Simulation summary

When AlFeNi₂C in P4/mmm is calculated with r²SCAN, the magnetization M is 0.3 Bohr magnetons per atom. We ran WC on BaCo₂Cl₆ in P3̄1m and found that its magnetization M is 0.7 Bohr magnetons per atom. When Co₄ZnSi₃ in R3 (-0.8% biaxial strain in the (0001) plane) is calculated with r²SCAN, the magnetization M is 0.3 Bohr magnetons per atom. We ran WC on cubic perovskite lanthanum manganite and found that its magnetization M is 0.7 Bohr magnetons per atom. We ran r²SCAN on KRuBi₂O₆ in R3 (-3.6% biaxial strain in the (0001) plane, other dimensions held) and found that its magnetization M is 0.2 Bohr magnetons per atom. When CuZrF6 in P-3 is calculated with HSE06+D3(BJ), the magnetization M is 0.1 Bohr magnetons per atom. When TiCr2AlC2 in P63/mmc is calculated with HSEsol, the magnetization M is 0.8 Bohr magnetons per atom. We ran HSE on Pu₂O₂Se in P3̄m1 and found that its magnetization M is 2.0 Bohr magnetons per atom.